First-principles data

1. strontium hafnium titanium oxide Sr2HfTiO6 (space group Amm2): MACE-MPA-0 (machine-learned potential) Hill-averaged shear modulus GH 78.68 GPa, VRH-averaged elastic modulus E 197.4 GPa
2. hafnium zirconium tantalum oxide HfZr2TaO8 (space group C222): MACE-MPA-0 (machine-learned potential) Hill-averaged shear modulus GH 28.04 GPa, VRH-averaged elastic modulus E 79.22 GPa, Poisson's ratio (Voigt–Reuss–Hill average) 0.412, longitudinal sound velocity vl (polycrystalline) 5.351 km/s, polycrystalline transverse sound velocity 2.066 km/s, elastic Debye temperature θD 288.6 K